DFT results

Formula & Case & Method & Remark & Stable charge q for E$_V$ ≤ E$_F$ ≤ E$_C$ of Si [e] \\
\hline
a Si dangling bond (backed by two O and one Si) with added S near the interface of SiO2 on Si(110) & 1.4 Å into the amorphous SiO2 from interface 1 & TASK & one site in one model; shallow levels aren't counted; a lower structure may be missing; the passivant also bonds to other atoms & -1 \\